Simulation summary

1. H_i defect in amorphous Ga-Zn oxide, cation ratio Ga:Zn = 1:5, Δμ = 0 relative to ½H2, EF = CBM, sample 6 with 150 atoms: HSE06 (relaxed in HSE06) (remark: a learned potential made the glass; not checked against measurements; corrected for the glass's own relaxation) formation energy at the most stable site (charge +1) -0.95 eV
2. zinc-blende carborundum, Ru replacing C: r²SCAN distance from the Ru atom to its nearest neighbour, Si (charge +2) 2.19 Å, displacement of the Ru atom from the lattice site (charge +2) 0.91 Å
3. gaseous RuO2F2, name: difluorodioxoruthenium: ωB97M-V//ωB97X-D3(BJ) (remark: not checked against measurements) adiabatic ionization energy 11.14 eV, adiabatic electron affinity 3.56 eV
4. gaseous CoH(CO)4, name: tetracarbonylhydridocobalt: ωB97X-D3(BJ) zero-point energy 1.135 eV
5. hydroxylated m-ZrO2(-111) surface (4.5 bridging OH/nm²), reaction MoOCl4 → MoOCl3* + Cl*, 1.33 nm² slab cell, gas phase at 10 Pa: transition-state theory on HSE06-D3(BJ)//r²SCAN+rVV10 (remark: r2SCAN+rVV10 missed its lab check on sticking probabilities; includes a rearrangement of the surface; with estimated vibrations) log10 of the rate constant of the reaction from the adsorbed state in s⁻¹ (250 °C) 4.1
6. H_i in a-InGaZnO4 (quench rate 270 K/ps), two H–Ga bonds (1.67 Å, 1.81 Å), first O neighbour of H at 2.28 Å, defect in the -1 charge state: r²SCAN (remark: a learned potential made the glass; this method's wavenumbers just missed their lab check) highest harmonic wavenumber of H 1586 cm-1, Bader charge of H -0.48 e
7. a free-standing (-101) film of 8 cation layers cut from monoclinic (P21/c) HfO2, with 3 × (O replaced by NH) on each face per 35 Å² cell: HSE06 on r²SCAN+rVV10 geometries (remark: not checked against measurements) surface energy (mean of both faces, relative to the crystal and free NH3 and H2O at 0 K) 2.73 J/m2, energy relative to the bulk monoclinic (P21/c) phase and free NH3 and H2O at 0 K 738.5 meV per cation, energy change from the bare film (per O replaced by NH, taking up NH3 and giving off H2O, negative if favorable) 0.911 eV
8. monoclinic hafnium zirconate (space group No. 4), Gd replacing Zr, alloy with an ordered atomic arrangement: HSE06 (remark: not checked against measurements) highest stable charge 1 e, lowest stable charge -1 e
9. beta-trisilicon tetranitride (space group No. 176), Zn replacing Si, charge state -2, free-carrier scattering neglected, directionally averaged: HSE06 (partly with r²SCAN force constants) + T-matrix and Boltzmann transport (remark: the same calculation in r2SCAN missed its lab check on dopants that give free carriers; the defect's scattering is probably a little low; may not be converged in the phonon mesh; this method makes the pure crystal's conductivity far too high; a defect's relative effect may be much too large) threshold defect concentration (lowering the lattice thermal conductivity at 300 K by 10%) 3.1e+18 cm⁻³, threshold defect concentration (lowering the lattice thermal conductivity at 300 K by 50%) 4.8e+19 cm⁻³
10. 3L-MoS2 in the AbA-BcB-CbC configuration, stacking order: bottom → top, anions: uppercase: LDA (remark: not checked against measurements; the LDA lacks long-range dispersion) interlayer binding energy (per interface) 12.84 meV/Å²
11. PF2(a) → PF(a) + F(a) on CoSi(100)-Co/Si: RPBE//rev-vdW-DF2 activation barrier from the adsorbed reactant 0.39 eV
12. gas-phase reaction CoCp(C4H6) → Co(C4H6) + Cp, C4H6: butadiene: PBE0-D3(BJ) (remark: not checked against measurements; a ground state's spin is unsure) bond dissociation enthalpy at 298 K 363.2 kJ/mol, reaction entropy at 298 K and 1 bar 220 J/(mol K)
13. Ga-substituted wurtzite Al0.83Sc0.17N (50% cation-site substitution), no applied stress, one SQS realization with cell contents Ga24Al16Sc8N48: r²SCAN+rVV10 longitudinal sound speed along c at open circuit 8.34 km/s
14. tetragonal LaOs2Si2 (space group No. 139): r²SCAN (remark: not checked against measurements) share of the projected density of states at the Fermi level (La s orbitals) 2 %, share of the projected density of states at the Fermi level (La p orbitals) 1 %, share of the projected density of states at the Fermi level (La d orbitals) 22 %, share of the projected density of states at the Fermi level (La f orbitals) 3 %, share of the projected density of states at the Fermi level (Os s orbitals) 2 %, share of the projected density of states at the Fermi level (Os p orbitals) 3 %
15. α-cristobalite SiO2(101) with 4.9 single silanols per nm², surface O atom (bonded to H and Si, and to Hf of the adsorbate; level with the adsorbate-free surface's top heavy atom) beside the adsorbed product of the step Hf-O-H* + LaCp3 → Hf-O-La(C5H5)2* + CpH (earlier: HfCl4 binds at O-H and loses Cl as HCl, then H2O replaces the grafted group's Cl with OH, releasing HCl (three times)), coverage 0.61 per nm²: PBEsol ΔSCF on r²SCAN+rVV10 geometries (remark: its lab check passed, but had no case like this; the product may have lower forms) core-level O 1s binding energy (from the vacuum level of the adsorbate-free surface, calibrated to one measured line) 539.55 eV, core-level O 1s binding-energy shift (relative to the substrate's own line) 1.61 eV
16. gaseous HfBr3⁻, singlet, anion of: hafnium tribromide: ωB97X-D3(BJ) Hirshfeld charge on the Hf atom -0.05 e, Hirshfeld charge on each Br atom -0.32 e
17. one Ti atom on an ideal, vacancy-free InSe ML membrane (freestanding), at its most stable site: r²SCAN+rVV10 (remark: a lower state that displaces an atom of the sheet isn't counted) distance from the sheet's mid-plane 0.00 Å, Bader charge of Ti 1.02 e, Hirshfeld moment of Ti 1.50 μB, net spin moment 2 μB, shortest Ti-Se distance 2.58 Å, shortest Ti-In distance 2.69 Å
18. antipolar Pbca-Hf0.25Zr0.75O2 with 6.25% O-site vacancies that are not charge-compensated, no applied stress, one SQS realization with cell contents Zr24Hf8O60: HSE06 on r²SCAN+rVV10 geometries (remark: not checked against measurements) highest filled level relative to the polar Pca21 phase's (aligned at the anions) -0.47 eV, lowest empty level relative to the polar Pca21 phase's (aligned at the anions) 0.02 eV
19. 6-atom Al cluster on the unpassivated (001) surface of β-Mo2N-type tetragonal W2N, lowest-lying isomer found, unreacted with the support: PBEsol (remark: the same calculation in r2SCAN+rVV10 missed its lab check; the surface is metastable, as it has a lower form) binding energy per atom against isolated adatoms (positive if bound) -0.01 eV, energy to detach one atom as an isolated adatom -0.34 eV, energy per atom relative to the bulk metal -0.69 eV, binding energy per atom against free atoms (positive if bound) 4.50 eV, energy to split into adsorbed clusters of 4 and 2 atoms 0.04 eV, energy to split into adsorbed clusters of 3 and 3 atoms -0.19 eV
20. the gas-phase reaction SiCl(CH3)3 + Si(OH)(CH3)(OSiH3)2 → Si(CH3)(OSiH3)2(OSi(CH3)3) + HCl, second reactant: a molecular model of a silanol beside a methyl; surface modeled: a low-k organosilicate: ωB97M-V//ωB97X-D3(BJ) Eckart tunneling factor at the highest transition state (100 °C) 1, Eckart tunneling factor at the highest transition state (200 °C) 1, Eckart tunneling factor at the highest transition state (300 °C) 1, Eckart tunneling factor at the highest transition state (400 °C) 1
21. O vacancy near the nitrided SiO2/4H-SiC interface (polar faces), 0.6 Å into the amorphous SiO2 from interface 2, the C face, (000-1), of 4H-SiC against nitrided SiO2, at a site bonded to 1 C + 1 Si: HSE06 (remark: one site in one model; this method missed its lab check) isotropic Si-29 hyperfine coupling of the atom with the most spin (charge state -1) -990.0 MHz
22. gas-phase ion-pair formation e⁻ + AlEt → Al⁺ + C2H5⁻ + e⁻: B2GP-PLYP-D3(BJ)//ωB97X-D3(BJ) (remark: not checked against measurements) thermochemical threshold energy at 0 K 8.92 eV
23. *SiHN(C(CH3)(NCH3))(CH3) → *Me-amd + *SiH over Ir(111), Me-amd: N,N'-dimethylacetamidinate: optB88-vdW//rev-vdW-DF2 (remark: the same calculation in rev-vdW-DF2 missed its lab check) activation barrier from the adsorbed reactant 0.23 eV
24. 77° asymmetrical (1 0 0)/(3 -2 6) grain boundary of NiSi (MnP structure): RPBE (remark: not checked against measurements) grain boundary energy 1.06 J/m²
25. gaseous Ti(tBu)(NMe2)3: PBE0-D3(BJ) Ti-C distance (centre to ligand) 2.153 Å, Ti-N distance (centre to ligand) 1.890 Å, intrinsic atomic orbital charge on the central Ti 1.31 e, Bader charge on the central Ti 2.05 e
26. C16 copper dialuminide: r²SCAN (remark: not checked against measurements) Fermi surface area summed over both spins 39.1 Å⁻², mean Fermi velocity 12.1 ×10⁵ m/s, density of states at the Fermi level 0.313 states/(eV atom)
27. amorphous In-Ga-Zn oxide (In:Ga:Zn = 5:1:3), O atom (bonded to 2 In and 1 Ga; 3.15 Å from the defect) at an O vacancy holding two H (charge +2; as one H on metal and a hydroxyl; the missing O was bonded to 3 In and 1 Zn; nearest metals In at 2.1 Å, In at 2.1 Å, In at 2.6 Å, Zn at 2.7 Å and In at 3.6 Å): r²SCAN (remark: not checked against measurements; a learned potential made the glass; includes a lasting rearrangement of the glass; without the cell's charged background, about 0.2 eV higher per unit of positive charge; with the core hole its sign may differ) initial-state O 1s binding-energy shift (relative to its element's mean in the defect-free film) -0.18 eV, initial-state O 1s binding-energy shift (relative to the same atom without the defect) 0.15 eV
28. gaseous As(OMe)2⁺, singlet, cation of: dimethoxoarsenic: ωB97X-D3(BJ) shortest As-O distance (center to ligand) 1.674 Å, longest As-O distance (center to ligand) 1.695 Å, O-As-O angle 101 degrees
29. the gas-phase dissociation Sn(NH2) → Sn + NH2: ωB97M-V//ωB97X-D3(BJ) (remark: not checked against measurements; an atom's spin-orbit lowering may be too small) bond dissociation energy at 0 K 3.02 eV
30. a-InGaO (In:Ga = 3:1), H on metal at an O vacancy holding one H (charge +1): r²SCAN (remark: such values missed their lab check, which had only other elements; a learned potential made the glass; some sites include a lasting rearrangement of the glass) size of the quadrupole coupling C_Q of ²H (mean over 12 sites) 0.053 MHz, size of the quadrupole coupling C_Q of ²H (lowest of 12 sites) 0.026 MHz, size of the quadrupole coupling C_Q of ²H (highest of 12 sites) 0.073 MHz, scatter (1σ) of the size of the quadrupole coupling C_Q of ²H (over 12 sites) 0.018 MHz, size of the quadrupole coupling C_Q of ²H (mean over the 3 sites where it's bonded to 3 In) 0.030 MHz, size of the quadrupole coupling C_Q of ²H (mean over the 5 sites where it's bonded to 1 In and 1 Ga) 0.062 MHz
31. pristine Co(0001), ordered monolayer of the amine C12H27N (R-NH2 → RNH2*, R = dodecyl), coverage 4.76 molecules nm⁻², 1 per surface cell: rev-vdW-DF2 (remark: this kind of calculation missed its lab check; such changes were mostly too negative) change in work function on coating -2.96 eV
32. SiH3 adsorbed on Ru(0001) with an O precoverage of 5.9 nm⁻², surface cell area 1.02 nm²: optB88-vdW//rev-vdW-DF2 (remark: the same calculation in rev-vdW-DF2 missed its lab check on clean surfaces) formation energy (against SiH4(g) and H2(g)) -1.78 eV, change in adsorption energy from the clean surface (positive if weaker) 0.59 eV